Simulation summary

Task: estimate the DFT-PBEsol result for a (100)-oriented surface of MgCd2S3 [Cmc21] (6.1 Å thin film).
Answer: surface formation energy 0.45 J/m²

Q: What does PET-MAD-S 1.6 (machine-learned potential) give for the (110) surface of NaTl2AlF6 [Fm-3m] (5.9 Å film)?
A: The surface formation energy is 0.43 J/m².

Task: estimate the r²SCAN+D3(BJ) result for aluminum incorporated on the tantalum sublattice (site 1 of 2) in 4Hb-TaSe2 [P63/mmc] (1 in every 12 substituted).
Answer: lattice parameter along the a axis 3.488 Å, average distance from the dopant site to its 6 nearest neighbors 2.525 Å and relative variation of the volume per atom 0.833 %

Q: What does DFT-r2SCAN give for a neutral silicon vacancy in PdAl4Si [I41/amd] (supercell size: 48 atoms)?
A: The mean radial displacement of the defect's first coordination shell (positive outward) is -0.153 Å and the maximum displacement of a host atom from its unrelaxed position is 0.157 Å.

Q: What does DFT-PBEsol give for Pt10NiPd [Cm]?
A: The net spin moment is 0.19 Bohr magnetons per atom.

Task: estimate the DFT-HSE06 result for Mg2Cd3SSe4 [R3m].
Answer: computed band gap Eg 2.02 eV

Task: estimate the PET-OMat-S+D3(BJ) (machine-learned potential) result for a sheet of ZrBrCl [R3m] (3 layers).
Answer: cleavage energy Ecl 0.31 J/m²

Task: estimate the r²SCAN+rVV10+SOC result for barium incorporated on the strontium sublattice in SrPt3P [C2/m] (1 in every 6 substituted) (remark: doubtful: it includes the strain energy of another functional's geometry).
Answer: substitution energy 0.38 eV